DFT results

Q: What does ωB97M-V/SMD//B3LYP-D4 with no outer waters give for [Sb(OH)(H₂O)₄]²⁺ in aqueous solution (distorted square pyramidal, S = 0)?
A: The WBO(Sb–OH) is 0.78, the lowest Sb–O(H2O) WBI is 0.30 and the greatest Sb–O_w Wiberg index among the water ligands is 0.31.